{"compound": "surface reaction BC(ads) → B(ads) + C(ads) on Ru(10-15)", "method": "rev-vdW-DF2", "remark": "not checked against measurements", "surface reaction energy ΔE, each adsorbate in its own cell [eV]": -0.14}
{"compound": "amorphous form of InGaZnO4", "system": "Zn atom (bonded to 4 O; 3.51 Å from the defect) at an O vacancy (charge +2; the missing O was bonded to 1 Ga and 2 Zn; nearest metals Zn at 2.2 Å, Ga at 2.5 Å, Zn at 2.8 Å, Ga at 3.1 Å and Ga at 3.5 Å)", "method": "r2SCAN", "remark": "not checked against measurements; a learned potential made the glass; without the cell's charged background, about 0.2 eV higher per unit of positive charge; with the core hole its sign may differ", "initial-state chemical shift of the Zn 1s binding energy from its mean in the defect-free film [eV]": 0.42, "Zn 1s binding energy shift without final-state effects, relative to the same atom in the absence of the defect [eV]": 0.53}
{"compound": "4-atom Cu cluster on hydroxylated monoclinic HfO2(-111), with 2.3 terminal OH and 2.3 bridging OH per nm²", "system": "unreacted on the surface", "method": "PBEsol", "remark": "the same calculation in r2SCAN+rVV10 missed its lab check", "energy of the heaped or upright form less the flat-lying form [eV]": 0.80}
{"compound": "free-standing Al2O3(100) (θ parent phase, C2/m, thickness of 3 cation layers)", "system": "indices defined for lattice constants 11.8, 2.9, 5.6 Å, nothing adsorbed", "method": "r²SCAN+rVV10", "remark": "this method missed its lab check", "(d_1,2 − d_bulk)/d_bulk for cation planes numbered from the face with higher E_vac [%]": 3.2, "(d_2,3 − d_bulk)/d_bulk for cation planes numbered from the face with higher E_vac [%]": 0.1}
{"compound": "α-quartz silicon(IV) oxide", "space_group": "#154", "system": "pair made of substitutional Zr on the Si site and a vacancy on the O sublattice, charge +1, spin 1/2, about C1 symmetry, nucleus: O with 2 Si at 1.58 to 1.64 Å, 1.58 Å from the atom with the most spin", "method": "HSE06", "remark": "this charge is never the stable one", "smallest-magnitude principal value of the ¹⁷O hyperfine tensor [MHz]": -24.8, "¹⁷O principal hyperfine coupling constant (middle by magnitude) [MHz]": -25.4, "¹⁷O HFC principal value A_ii (greatest in magnitude) [MHz]": -60.7, "core spin-polarisation contribution to A_iso(¹⁷O) [MHz]": 9.02}
{"compound": "hydrogen-passivated (2×1) reconstruction of the silicon (001) surface, outside the reaction site", "system": "reaction SiH2* → Si* + H2(g) (elimination from an adsorbed fragment; the group's H leaves with one of its own H atoms) bridging neighbouring atoms of two dimers in one row (Si and Si), periodic surface cell, 2.36 nm²", "method": "ωB97M-V//r²SCAN+rVV10 with a CCSD(T) cluster correction", "remark": "not checked against measurements", "reaction barrier [eV]": 2.13, "reverse reaction barrier relative to the adsorbed product state [eV]": 0.77}
{"compound": "the gas-phase dissociation Ru(PhEt)(cod) → Ru(cod) + PhEt", "system": "PhEt: ethylbenzene, cod: 1,5-cyclooctadiene", "method": "PBE0-D3(BJ)//ωB97X-D3(BJ)", "remark": "not checked against measurements", "0 K bond dissociation energy [eV]": 2.51}
{"compound": "clean (111) surface of copper", "system": "reaction [C4H10N]* + HfCp(NMe2)3 → NMe2* + [C4H10N]Hf(C5H5)(NMe2)2 (HfCp(NMe2)3 = (cyclopentadienyl)tris(dimethylamido)hafnium) at a full inhibitor layer of butylamine (bound by BuNH2 → C4H10N* + ½ H2; 6.1 per nm²), less one molecule per cell,, simulation cell cross-section 1.48 nm²", "method": "optB88-vdW//r²SCAN+rVV10", "remark": "not checked against measurements", "reaction energy from the separated reactants to the adsorbed products [eV]": -0.45, "overall energy change of reaction from isolated reactants to isolated products [eV]": 0.83}
{"compound": "Ti on Cu sites at the (211) twin boundary in θ-CuAl2", "system": "substitutional at a Cu site 2.8 Å from the GB plane, one solute per 0.74 nm²", "method": "r2SCAN", "remark": "not checked against measurements; a lower, rearranged form isn't counted", "bulk-to-segregation-site energy difference for the solute, substitutional in bulk CuAl2 as reference (negative = exothermic segregation) [eV]": -0.12}
{"compound": "Li2PdGa", "space_group": "#216", "method": "RPBE", "remark": "not checked against measurements", "(ħω_p)² [eV²]": 50.7}
{"compound": "dual cation-doped m-ZrO2 (P21/c) with La on 6.25% and Ga on 6.25% of cation sites and charge-compensating vacancies on 3.12% of O sites", "system": "zero stress, one Zr28La2Ga2O62 special quasirandom structure (SQS)", "method": "HSE06", "one third of the trace of the static dielectric tensor at fixed strain": 20.4, "lowest eigenvalue of the clamped static dielectric tensor": 17.5, "intermediate principal value of the clamped static dielectric tensor": 20.9, "largest principal static relative permittivity ε^S": 22.9}
{"compound": "gaseous tris(dimethylamido)antimony (Sb(NMe2)3)", "system": "Sb atom (bonded to 3 N), isolated molecule", "method": "RPBE ΔSCF on r²SCAN+rVV10 geometries", "remark": "its lab check passed, but lacked some of these elements; its calibration, in a metal, may not carry over", "Sb 3d5/2 photoelectron peak position on a vacuum-referenced binding-energy scale calibrated with one experimental line [eV]": 534.60}
{"compound": "N in place of one Si atom in the top plane of the Mo/Si-terminated tetragonal MoSi2(110) surface", "system": "relaxed N position: off-site", "method": "BEEF-vdW on rescaled rev-vdW-DF2 geometries", "remark": "the same calculation in rev-vdW-DF2 missed its lab check on pure metals", "ΔE_sub (N from NH3(g) − 3/2 H2(g), Si to Si(s)) [eV]": 1.57, "impurity segregation energy, E(this site) − E(same site type 4.5 Å deep) [eV]": -2.57}
{"compound": "amorphous gallium-zinc oxide (2:1 Ga:Zn)", "system": "Ga atom (neighbours O at 1.85, 1.93, 1.93, 1.98 and 2.10 Å; nearest metal Ga at 2.83 Å; 5.07 Å from the defect) at an O vacancy holding one H (charge 0; as H on metal; the missing O was bonded to 2 Ga and 1 Zn; nearest metals Ga at 1.8 Å, Ga at 2.1 Å, Zn at 2.4 Å, Ga at 3.6 Å and Ga at 3.6 Å)", "method": "r2SCAN", "remark": "a learned potential made the glass; it may ionize in a larger cell; this form is never the stable one in HSE06", "s-projected atomic spin population (PAW sphere) [electrons]": 0.007, "p contribution to the atom's net spin in its projector augmented-wave (PAW) sphere [electrons]": 0.002, "d component of the site-projected spin magnetisation (PAW sphere) [electrons]": 0.001}
{"compound": "gas-phase dissociative ionization e⁻ + BMe3(NCMe) → BMe3⁺ + MeCN + 2 e⁻", "system": "NCMe: acetonitrile", "method": "r²SCAN-D4//ωB97X-D3(BJ)", "remark": "not checked against measurements", "0 K thermochemical limit for the reaction [eV]": 9.65}
{"compound": "chlorotrimethylsilane on the bare MgO(100) surface", "system": "adsorbed without dissociation, 0.71/nm²", "method": "rev-vdW-DF2//r²SCAN+rVV10", "remark": "not checked against measurements; at best metastable, as a reacted form is lower in r2SCAN+rVV10", "adsorbate binding energy E_b (more negative = stronger binding) [eV]": -0.38}
{"compound": "β-Si3N4(0001) with 6.0 NH2 and 6.0 NH per nm²", "system": "reacted NH (turned into H3N2 (with NH2 from the slab, on Si)), coverage 0.67 per nm²", "method": "r²SCAN on r²SCAN+rVV10 geometries", "remark": "other products may be lower", "adsorbate-induced vacuum level shift relative to the adsorbate-free surface [eV]": -0.02}
{"compound": "pristine cobalt (0001) substrate", "system": "surface Co atom (bonded to 9 Co, and to Al of the adsorbate; level with the adsorbate-free surface's top heavy atom; one of 3 alike) beside reacted AlCl3 (split into AlCl (on Co) and 2 × Cl (on Co)), surface coverage 1.19 nm⁻²", "method": "PBEsol ΔSCF on r²SCAN+rVV10 geometries", "remark": "its lab check passed, but had no case like this; other products may be lower; about the mean of a spin-split line", "Co 2p3/2 relative binding energy (substrate line set to zero) [eV]": -0.13}
{"compound": "amorphous In-Ga-Zn oxide (In:Ga:Zn = 4:2:3)", "system": "O atom (bonded to 1 In, 1 Ga and 2 Zn; 3.47 Å from the defect) at interstitial H (charge -1; as a hydroxyl; nearest metals Zn at 2.3 Å, Zn at 2.3 Å, Zn at 2.5 Å, In at 2.7 Å and In at 3.1 Å)", "method": "r2SCAN", "remark": "such values missed their lab check; a learned potential made the glass; it may ionize in a larger cell; metals trap two of the electrons, and in HSE06 such forms are almost never as stable as charge +1", "C_Q (e²qQ/h) of ¹⁷O [MHz]": -2.77, "η_Q": 0.86}
{"compound": "amorphous Zr2Al2O7 network", "system": "reaction Al-O + NH3 → Al-NH2 + H-O of one molecule with one Al-O bond, one scissile bond (1.83 Å, chosen for a low TS), attacked Al center bound to 5 O, leaving-group O to 2 Al and 1 Zr at 111° and 127° to the scissile bond", "method": "r²SCAN+rVV10", "remark": "this method missed its lab check on reaction energies; a learned potential made the glass; other bonds change too; the search is unsure in glasses with a metal; the attacked bond doesn't fully break", "Gibbs energy of reaction Δ_rG (25 °C, all partial pressures 1 bar) [eV]": 1.05, "Gibbs energy of reaction Δ_rG (400 °C, all partial pressures 1 bar) [eV]": 1.70, "Gibbs energy of reaction Δ_rG (900 °C, all partial pressures 1 bar) [eV]": 2.53}
{"compound": "gaseous TiF", "system": "name: titanium monofluoride", "method": "ωB97M-V//ωB97X-D3(BJ)", "GS spin multiplicity": 4}